[GGA-PBE] CuPt-ordered InGaSb2 (R3m), -1.2% biaxial strain in the (0001) plane: computed band gap = 0.00 eV; vs measured: unstrained Ga0.5In0.5Sb (alloy, F-43m): band gap 0.43 eV
[GGA-PBEsol] MgCdSSe (R3m), -1.2% uniaxial strain along [0001]: frequency of the lowest Γ-point optical mode (negative values denote imaginary frequencies) = 45.66 cm⁻¹
[GGA-PBE] Ag7CuNi4Sn4 (Pm): E_form = 0.02 eV atom⁻¹
[GGA-PBE] cubic CaVO3 (Pm-3m): a-axis lattice constant = 3.804 Å, crystallographic density D_x = 4.194 g cm⁻³, average nearest-neighbor distance = 2.060 Å, d_min(V–first shell) = 1.902 Å, maximum first-shell V–neighbour separation r_max = 1.902 Å; vs measured: a = 3.76 Å (cubic perovskite); CaVO3 (perovskite type, Pnma): density 4.291 g/cm³ (X-ray cell volume)